We ran r2SCAN on Mn$_{3}$Co$_{4}$Ge (space group I4/mmm, tetragonal) (face: (1 0 0)) and found that its surface energy of the lowest termination of (100) is 1.61 J/m² and its work function of the lowest termination of (100) is 4.26 eV.
When Mg$_{3}$ZnSe$_{4}$ (space group P$\bar{4}$3m, cubic) (face: (1 0 0)) is calculated with r2SCAN+rVV10, the surface energy of the lowest termination of (100) is 0.64 J/m².
When Hf$_{3}$Ta$_{2}$Ge$_{3}$ (space group P6$_{3}$/mcm, hexagonal) (face: (1 0 0)) is calculated with PBEsol, the surface energy of the lowest termination of (100) is 1.90 J/m² and the work function of the lowest termination of (100) is 3.58 eV.
We ran r2SCAN on Y5Te2 (space group C2/c) (face: (1 0 0)) and found that its surface energy of the lowest termination of (100) is 0.59 J/m² and its work function of the lowest termination of (100) is 2.87 eV.
When Mn$_{3}$Al$_{9}$Ge (space group P6$_{3}$/mmc, hexagonal) (face: (1 0 0)) is calculated with r2SCAN, the surface energy of the lowest termination of (100) is 1.02 J/m² and the work function of the lowest termination of (100) is 4.61 eV.